Simulation summary

Cu4SnGeS2Te4 in Pmm2, 1 + 1 superlattice / PBEsol / DOS near E<sub>F</sub> (about ±0.4 eV) 0.289 states/eV per atom